cubic diamond (C), Al–B defect pair (AlC–BC), charge +1, spin 1/2, about Cs symmetry, nucleus: C with 4 C at 1.50 to 1.56 Å, 1.5 Å from the atom with the most spin, mean of 2 alike
functional: r2SCAN on HSE06 geometries
remark: probably depends on the cell's size
spin density integrated over the atom's Voronoi cell: 0.014 electrons

cubic O3Y2, interstitial O (O_i), total magnetization (μB): 1 for q = -1, 0 for q = -2
functional: HISS
remark: one charge is never the lowest (negative U); such values missed their lab check
vertical PL energy, conduction band electron captured by the defect at q = -1: 2.45 eV
E_opt (vertical), electron photoionization to the conduction band from charge -2: 5.73 eV